formula	case	functional	remark	result
amorphous SiO2 with 4.1×10¹⁴ OH/cm²	Si(NCO)4 adsorbed on a full inhibitor layer of (dimethylamino)trimethylsilane (bound by SiMe3(NMe2) + H* → SiC3H9* + C2H7N; 2.8 per nm²), less one molecule per cell,, 1.45 nm² supercell	transition-state theory on ωB97M-V//r2SCAN+rVV10	not checked against measurements; one patch of a glass that a learned potential made; the slab has a lower form; with estimated vibrations	Ea(molecular desorption, 250 °C) in the Arrhenius rate law 0.86 eV; log10 of the rate coefficient for molecular desorption in s⁻¹ at 150 °C 7.5; log10 of the rate coefficient for molecular desorption in s⁻¹ at 250 °C 9.5; log10 of the rate coefficient for molecular desorption in s⁻¹ at 350 °C 10.8
clean (110) surface of tungsten	reaction Mo(MeCp)(CO)2(NO) → Mo(MeCp)(CO)(NO)* + CO* (Mo(MeCp)(CO)2(NO) = dicarbonyl(methylcyclopentadienyl)(nitrosyl)molybdenum) at a full inhibitor layer of butanethiol (bound by BuSH → C4H9S* + ½ H2; 6.1 per nm²), surface cell area 1.48 nm², p = 10 Pa	transition-state theory on optB88-vdW//r2SCAN+rVV10	not checked against measurements; from a constrained structure, not a true saddle; the inhibitors move aside, over an unknown barrier; the top may be a constrained point on the way into the layer; with estimated vibrations	common logarithm of the forward reaction rate coefficient (per second, from the adsorbed state) at 250 °C -41.8
bare TiN(100)	full inhibitor layer of (dimethylamino)dimethyl(octyl)silane (bound by SiMe2(nOct)(NMe2) → SiC12H28N* + ½ H2), 1.78 nm² cell, 1.1 molecules per nm²	rev-vdW-DF2//r2SCAN+rVV10	r2SCAN+rVV10 missed its lab check on layers' densities and losses; this layer may not form	average energy change of the reaction per molecule -0.95 eV
clean (0001) surface of ruthenium	tetrakis(dimethylamido)hafnium adsorbed on a full inhibitor layer of butylsilane (bound by SiH3(nBu) → SiC4H10* + H2; 6.3 per nm²), less one molecule per cell,, 1.57 nm² supercell	r2SCAN+rVV10	not checked against measurements; the reference layer relaxed to a lower form	adsorption energy for molecular (undissociated) adsorption, negative if favourable -0.63 eV
amorphous HfO2 with 6.7×10¹⁴ OH/cm²	reaction [C6H6N]* + GaMe3 → Me* + [C6H6N]GaMe2 (GaMe3 = trimethylgallium) at a full inhibitor layer of aniline (bound by aniline + OH* → C6H6N* + H2O; 4.2 per nm²), surface cell area 1.19 nm², p = 10 Pa	transition-state theory on rev-vdW-DF2//r2SCAN+rVV10	not checked against measurements; from a constrained structure, not a true saddle; one patch of a glass that a learned potential made; with estimated vibrations	common logarithm of the net per-site reaction rate in s⁻¹ at 150 °C, competition from other reactions ignored -21.3; common logarithm of the net per-site reaction rate in s⁻¹ at 250 °C, competition from other reactions ignored -18.0; common logarithm of the net per-site reaction rate in s⁻¹ at 350 °C, competition from other reactions ignored -15.7
bare Cu(111)	RuO4 adsorbed on a full inhibitor layer of isopropanol (bound by iPrOH → C3H7O* + ½ H2; 3.4 per nm²), 1.48 nm² cell	optB88-vdW//r2SCAN+rVV10	not checked against measurements; the inhibitors move aside, over an unknown barrier	adsorption energy for molecular (undissociated) adsorption, negative if favourable -2.79 eV